First-principles data

- Pb5HgSe3Te3 (P3m1): EV93 directional harmonic mean hole mass ⟨1/m_h*⟩⁻¹ 0.288 m_e
- CsAlAsH (P3m1), +2.4% (0001) biaxial strain, out-of-plane dimension fixed: SCAN directional harmonic mean hole mass ⟨1/m_h*⟩⁻¹ 1.105 m_e, strain energy per atom 8.741 meV atom⁻¹, average in-plane stress (σ_xx + σ_yy)/2 (tensile > 0) 2.288 GPa
- PbSe (Cmcm): vdW-DF-C09 (remark: doubtful) directional harmonic mean hole mass ⟨1/m_h*⟩⁻¹ 0.166 m_e; vs experiment: PbSe (Fm-3m): hole mass = 0.34 m_e (300 K)
- In2AlGaS4 (P1): PBEsol (remark: doubtful: the gap is so narrow that the bands may be inverted) directional harmonic mean hole mass ⟨1/m_h*⟩⁻¹ 0.470 m_e
- TiSnPtS6 (P3m1): r2SCAN+rVV10 directional harmonic mean hole mass ⟨1/m_h*⟩⁻¹ 1.413 m_e
- C18H14N2S4 (P21/c), +1% (100) biaxial strain, out-of-plane dimension fixed: vdW-DF-C09 (remark: doubtful) directional harmonic mean hole mass ⟨1/m_h*⟩⁻¹ 5.657 m_e
- Hf3Si3N8 (R3): AM05 directional harmonic mean hole mass ⟨1/m_h*⟩⁻¹ 1.529 m_e
- ordered In0.8Al0.2P0.8As0.2 (I-4m2): PBEsol directional harmonic mean hole mass ⟨1/m_h*⟩⁻¹ 0.144 m_e
- ordered MoS0.25Se0.75Te (Cm), +3.6% shear, axes [010] and [100]: revTPSS directional harmonic mean hole mass ⟨1/m_h*⟩⁻¹ 1.722 m_e
- Ag3CuSe2 (Ibam): r2SCAN (remark: doubtful) directional harmonic mean hole mass ⟨1/m_h*⟩⁻¹ 1.024 m_e
- ordered In0.875Ga0.125Se0.5S0.5 (P3m1), biaxial ε_∥ = -3%, (0001) plane: rev-vdW-DF2 directional harmonic mean hole mass ⟨1/m_h*⟩⁻¹ 0.400 m_e, strain energy per atom 14.02 meV atom⁻¹, average in-plane stress (σ_xx + σ_yy)/2 (tensile > 0) -2.792 GPa
- C5H5ClIAs (P21/m): rVV10 (remark: doubtful) directional harmonic mean hole mass ⟨1/m_h*⟩⁻¹ 2.585 m_e
- CO2 (Pnma): mBJ directional harmonic mean hole mass ⟨1/m_h*⟩⁻¹ 5.115 m_e
- SrYF5 (C2/c): BLYP directional harmonic mean hole mass ⟨1/m_h*⟩⁻¹ 2.453 m_e
- ordered In0.2Ga0.8P0.2As0.8 (R3m): r2SCAN directional harmonic mean hole mass ⟨1/m_h*⟩⁻¹ 0.149 m_e
- Lu3O4Br (P4/mmm): r2SCAN (remark: doubtful) directional harmonic mean hole mass ⟨1/m_h*⟩⁻¹ 1.175 m_e
- Sr6AsP2At3 (C2/c): PBEsol directional harmonic mean hole mass ⟨1/m_h*⟩⁻¹ 0.519 m_e, relative energy vs. the C2/m ordering with 67% heteroatomic pairs 0.002 meV atom⁻¹
- Ga2BN3 (Imm2), under an applied pressure of 7.5 GPa: PBEsol directional harmonic mean hole mass ⟨1/m_h*⟩⁻¹ 0.507 m_e
- K3SeO4F (I4/mcm), +2.25% shear, axes [100] and [001]: PBEsol (remark: doubtful) directional harmonic mean hole mass ⟨1/m_h*⟩⁻¹ 2.945 m_e
- ordered KPbAs0.5P0.5 (R3m): r2SCAN directional harmonic mean hole mass ⟨1/m_h*⟩⁻¹ 0.460 m_e
- LaCuOS (P4/nmm), lattice fixed to that of LaCuOSe: SCAN+rVV10 directional harmonic mean hole mass ⟨1/m_h*⟩⁻¹ 0.973 m_e
- Pb2BiTaO6 (C2/m): rev-vdW-DF2 directional harmonic mean hole mass ⟨1/m_h*⟩⁻¹ 0.512 m_e
- Al5InP2As4 (P3m1), uniaxial strain ε = -1% along [1-100]: PBEsol directional harmonic mean hole mass ⟨1/m_h*⟩⁻¹ 0.269 m_e, strain energy per atom 0.752 meV atom⁻¹, σ (uniaxial, tension positive) -1.035 GPa
- ordered Al1.5Ga0.5Se3 (Cm), biaxial ε_∥ = -1.5%, (001) plane: r2SCAN directional harmonic mean hole mass ⟨1/m_h*⟩⁻¹ 0.506 m_e, strain energy per atom 2.896 meV atom⁻¹, average in-plane stress (σ_xx + σ_yy)/2 (tensile > 0) -1.077 GPa
- CaAg2SnSe4 (I-42m), lattice fixed to that of CaAg2SnS4: r2SCAN (remark: doubtful) directional harmonic mean hole mass ⟨1/m_h*⟩⁻¹ 0.564 m_e
- ordered SrS0.25Se0.75 (P4/mmm): r2SCAN-L directional harmonic mean hole mass ⟨1/m_h*⟩⁻¹ 0.518 m_e
- GaB3N4 (Imm2), at 6 GPa: r2SCAN+D3(BJ) (remark: doubtful) directional harmonic mean hole mass ⟨1/m_h*⟩⁻¹ 0.744 m_e
- GeTeF6 (R-3): PBEsol directional harmonic mean hole mass ⟨1/m_h*⟩⁻¹ 0.158 m_e
- H3CdSBr3 (P1), on the lattice of H3CdSI3: rev-vdW-DF2 (remark: doubtful) directional harmonic mean hole mass ⟨1/m_h*⟩⁻¹ 1.838 m_e
- ordered RbAuSe0.5S2.5 (C2): PBEsol (remark: doubtful) directional harmonic mean hole mass ⟨1/m_h*⟩⁻¹ 0.814 m_e
- RaMgBiH (P3m1): WC directional harmonic mean hole mass ⟨1/m_h*⟩⁻¹ 0.323 m_e
- RbAgSiF6 (P312): HSE06 (remark: doubtful) directional harmonic mean hole mass ⟨1/m_h*⟩⁻¹ 8.402 m_e